First-principles data

| Crystal | System | Method | Remark | Result |
|---|---|---|---|---|
| the reaction MoO(NH3)(OH)* → MoO(NH2)(OH)* + H* on Mo/N-terminated β-Mo2N(001) | - | rev-vdW-DF2 | this method missed its lab check; the barrier may be too low, as DFT didn't follow the whole path | activation energy from the adsorbed reactant 1.11 eV |
| reaction Mo(CH2CHCH2)Cp(CO)2* → Mo(CH2CHCH2)Cp(CO)* + CO* on Mo(110) precovered with 4.6 H per nm² | in-plane cell area 1.75 nm² | optB88-vdW//rev-vdW-DF2 | the same calculation in rev-vdW-DF2 missed its lab check on clean surfaces' barriers; a bond is so stretched that an adsorbate may be little more than its pieces; an adsorbed state may be short-lived | activation energy from the adsorbed reactant 0.34 eV |
| reaction Ir(CH2CHCHCH2)(Cp)* → Ir(cyclo[CCHCHCHCH])(CH2CHCHCH2)* + H* on Ir(211) | - | rev-vdW-DF2 | this method missed its lab check; the barrier may be far too high, as the path may not begin at the reactant's lowest pose; DFT didn't follow the whole path | activation energy from the adsorbed reactant 0.88 eV; energy of the activated complex relative to the reactant in the gas phase -3.58 eV |
| the reaction Ru(CO)2* → Ru(CO)* + CO* on Ru(10-11) | - | optB88-vdW//rev-vdW-DF2 | the same calculation in rev-vdW-DF2 missed its lab check | activation energy from the adsorbed reactant 0.31 eV |
| elementary step CH3NH2* + * → CH3NH* + H* on NiSi2(111) with Si termination | - | rev-vdW-DF2 | this method missed its lab check | activation energy from the adsorbed reactant 0.94 eV; energy of the activated complex relative to the reactant in the gas phase -0.13 eV |
| elementary step AlHBr* + * → AlBr* + H* on Al3Ta(110) with Al termination | - | r2SCAN+rVV10//rev-vdW-DF2 | the same calculation in rev-vdW-DF2 missed its lab check; the top lies below the separated reactants or products | activation energy from the adsorbed reactant 0.51 eV |
| surface reaction O2(ad) → 2 O(ad) on Rh(111) with coadsorbed CH2CHCH2 (3.0 nm⁻²) | in-plane cell area 1.01 nm² | rev-vdW-DF2 | this method missed its lab check on clean surfaces' barriers | activation energy from the adsorbed reactant 0.05 eV; reverse Ea relative to isolated adsorbed products 2.63 eV |
| reaction Ir(Me-amd)(CO)2* → Ir(CO)2* + Me-amd* on Al/Ir-terminated IrAl(110) | Me-amd: N,N'-dimethylacetamidinate | optB88-vdW//rev-vdW-DF2 | the same calculation in rev-vdW-DF2 missed its lab check | activation energy from the adsorbed reactant 0.25 eV; energy of the activated complex relative to the reactant in the gas phase -2.79 eV |
| dissociation of Al(N(CH3)2)2Br* into Al(N(CH3)2)2* and Br* on Al/Sc-terminated Al3Sc(111) | - | optB88-vdW//rev-vdW-DF2 | the same calculation in rev-vdW-DF2 missed its lab check | activation energy from the adsorbed reactant 0.30 eV; energy of the activated complex relative to the reactant in the gas phase -1.95 eV |
| CHCHCH* dissociation to C2H2* + CH* on Si-terminated MoSi2(112) (tetragonal phase) | - | rev-vdW-DF2 | this method missed its lab check; the surface itself rearranges | activation energy from the adsorbed reactant 1.11 eV |
| elementary step AlCl4* + * → AlCl3* + Cl* on Al3Ti(110) with Al termination | - | RPBE//rev-vdW-DF2 | - | activation energy from the adsorbed reactant 0.00 eV |
| reaction TaH(Cp)* → Ta(Cp)* + H* on Si-terminated TaSi2(10-12) | - | RPBE//rev-vdW-DF2 | - | activation energy from the adsorbed reactant 0.55 eV |
| the reaction (Cp)* → cyclo[CCHCHCHCH]* + H* on Ni/Si-terminated NiSi(111) precovered with 13.0 Si per nm² | 1.16 nm² cell | optB88-vdW//rev-vdW-DF2 | the same calculation in rev-vdW-DF2 missed its lab check on clean surfaces' barriers | activation energy from the adsorbed reactant 1.32 eV; reverse Ea relative to isolated adsorbed products 1.55 eV; ΔETS relative to the clean surface (gas-phase reference for both) 0.48 eV |
| reaction Me-amd* → CH3CNCH3* + CH3N* on Si-terminated MnP-type RhSi(011) (axes b < a < c) | Me-amd: N,N'-dimethylacetamidinate | rev-vdW-DF2 | this method missed its lab check | activation energy from the adsorbed reactant 1.07 eV |
| the reaction SiF2* → SiF* + F* on Si-terminated C54-TiSi2(111) | - | r2SCAN+rVV10//rev-vdW-DF2 | the same calculation in rev-vdW-DF2 missed its lab check; the surface itself rearranges | activation energy from the adsorbed reactant 1.01 eV; energy of the activated complex relative to the reactant in the gas phase -0.99 eV |
| CH2N* → CH2* + N* on Al/Co-terminated CoAl(110) | - | r2SCAN+rVV10//rev-vdW-DF2 | the same calculation in rev-vdW-DF2 missed its lab check; the slab's lower magnetic state isn't used | activation energy from the adsorbed reactant 1.89 eV |